Calculated properties

tetragonal Mn₂B in I4/mcm, (332) facet by r2SCAN meta-GGA → WF 4.46 eV